Calculated properties

Calculations on Ag vacancy in Ag2PbO2 (space group C2/c) with the study of a defect (r2SCAN+rVV10, against HSE06's band edges) yield a defect's formation energy in mid-gap, under the growth that favours it of 0.83 eV.
Calculations on P at the S position (PS) in Cd1 S1 Se4 Zn4 (space group Imm2, no. 44) with the study of a defect (r2SCAN, against HSE06's band edges, with one trapped carrier's self-interaction removed) yield a defect's formation energy in mid-gap, under the growth that favours it of 0.62 eV.
Calculations on interstitial C in Ge2TeSe (space group Pm) with the study of a defect (r2SCAN+rVV10, against HSE06's band edges) yield a defect's formation energy in mid-gap, under the growth that favours it of 2.53 eV and an interstitial's formation energy in mid-gap, from its element of 2.53 eV.
With the study of a defect (r2SCAN, against HSE06's band edges, with one trapped carrier's self-interaction removed), we obtain for Mg on Ga's site in ZnInGaO4 (space group R3m) a defect's formation energy in mid-gap, under the growth that favours it of 0.71 eV.
With the study of a defect (r2SCAN, against HSE06's band edges), we obtain for a Cu interstitial (Cu_i) in Al2 Ge1 N4 Zn1 (space group I-42m, no. 121) a defect's formation energy in mid-gap, under the growth that favours it of 4.23 eV and an interstitial's formation energy in mid-gap, from its element of 3.85 eV.
With the study of a defect (r2SCAN, against HSE06's band edges), we obtain for N at the O position (NO) in Ga2 O7 Ti2 (space group P2_1/c, no. 14) a defect's formation energy in mid-gap, under the growth that favours it of 2.67 eV.
With the study of a defect (r2SCAN, against HSE06's band edges), we obtain for Be at the In position (BeIn) in indium monosulfide (space group Pnnm, no. 58) a defect's formation energy in mid-gap, under the growth that favours it of 1.65 eV.
Calculations on a Te interstitial (Te_i) in cubic indium oxide with the study of a defect (r2SCAN, against HSE06's band edges) yield a defect's formation energy in mid-gap, under the growth that favours it of 2.82 eV and an interstitial's formation energy in mid-gap, from its element of 2.82 eV.
Calculations on a Co interstitial (Co_i) in lead(IV) sulfide (space group I4/mcm, no. 140) with the study of a defect (r2SCAN, against HSE06's band edges) yield a defect's formation energy in mid-gap, under the growth that favours it of 2.49 eV and an interstitial's formation energy in mid-gap, from its element of 1.10 eV.
Calculations on a Ga interstitial (Ga_i) in ordered Bi2Te1.5Se1.5 (space group R3m, no. 160) with the study of a defect (r2SCAN+rVV10, against HSE06's band edges) yield a defect's formation energy in mid-gap, under the growth that favours it of 0.38 eV and an interstitial's formation energy in mid-gap, from its element of -0.36 eV.
Calculations on a Fe interstitial (Fe_i) in ordered Sn0.125Ge0.875Te (space group R3m, no. 160) with the study of a defect (r2SCAN+rVV10, against HSE06's band edges) yield a defect's formation energy in mid-gap, under the growth that favours it of 1.98 eV and an interstitial's formation energy in mid-gap, from its element of 1.87 eV.
With the study of a defect (r2SCAN+rVV10, against HSE06's band edges), we obtain for H at the S position (HS) in 2H-tungsten disulfide (space group P6_3/mmc, no. 194) a defect's formation energy in mid-gap, under the growth that favours it of 2.38 eV.
Calculations on a Li interstitial (Li_i) in Cd1 Mg1 Se4 Zn2 (space group I-42m, no. 121) with the study of a defect (r2SCAN+rVV10, against HSE06's band edges) yield a defect's formation energy in mid-gap, under the growth that favours it of 0.09 eV and an interstitial's formation energy in mid-gap, from its element of -1.31 eV.
Calculations on a N interstitial (N_i) in Ag1 Cu1 Ga1 In1 Te4 (space group I-4, no. 82) with the study of a defect (r2SCAN+rVV10, against HSE06's band edges) yield a defect's formation energy in mid-gap, under the growth that favours it of 3.57 eV and an interstitial's formation energy in mid-gap, from its element of 2.54 eV.
With the study of a defect (r2SCAN+rVV10, against HSE06's band edges), we obtain for Zn at the As position (ZnAs) in As2 Se1 Te2 (space group R-3m, no. 166) a defect's formation energy in mid-gap, under the growth that favours it of 0.63 eV.
Calculations on interstitial Al in trigonal Te (space group P3121) with the study of a defect (r2SCAN+rVV10, against HSE06's band edges) yield a defect's formation energy in mid-gap, under the growth that favours it of 2.34 eV and an interstitial's formation energy in mid-gap, from its element of 1.00 eV.
With the study of a defect (r2SCAN, against HSE06's band edges), we obtain for a Pd interstitial (Pd_i) in N11 Si6 Y3 (space group P4bm, no. 100) a defect's formation energy in mid-gap, under the growth that favours it of 2.07 eV and an interstitial's formation energy in mid-gap, from its element of 1.82 eV.
With the study of a defect (r2SCAN, against HSE06's band edges), we obtain for an Au interstitial (Au_i) in Lu2 O5 Ti1 (space group Cmcm, no. 63) a defect's formation energy in mid-gap, under the growth that favours it of 1.84 eV and a mid-gap cost of interstitial Au from its element of 1.84 eV.
With the study of a defect (r2SCAN, against HSE06's band edges), we obtain for a Zn interstitial (Zn_i) in Ca3 Cu2 Mg2 P4 (space group P-3m1, no. 164) a defect's formation energy in mid-gap, under the growth that favours it of 2.64 eV and an interstitial's formation energy in mid-gap, from its element of 2.53 eV.
Calculations on a substitutional Cd impurity (CdB) in gamma-boron with the study of a defect (r2SCAN, against HSE06's band edges) yield a defect's formation energy in mid-gap, under the growth that favours it of 5.53 eV.
Calculations on Li at the Zn position (LiZn) in ilmenite-type zinc metatitanate (space group R-3, no. 148) with the study of a defect (r2SCAN, against HSE06's band edges) yield a defect's formation energy in mid-gap, under the growth that favours it of 0.25 eV.
Calculations on a C interstitial (C_i) in hexagonal GST-147 (space group P-3m1, no. 164) with the study of a defect (r2SCAN+rVV10, against HSE06's band edges) yield a defect's formation energy in mid-gap, under the growth that favours it of 4.34 eV and an interstitial's formation energy in mid-gap, from its element of 4.34 eV.
With the study of a defect (r2SCAN, against HSE06's band edges), we obtain for an Ag interstitial (Ag_i) in Bi12 O20 Sn1 (space group I23, no. 197) a defect's formation energy in mid-gap, under the growth that favours it of 1.87 eV and an interstitial's formation energy in mid-gap, from its element of 1.87 eV.
With the study of a defect (r2SCAN, against HSE06's band edges), we obtain for a Mg interstitial (Mg_i) in wurtzstannite Cu2HgGeS4 a defect's formation energy in mid-gap, under the growth that favours it of 2.34 eV and an interstitial's formation energy in mid-gap, from its element of -0.67 eV.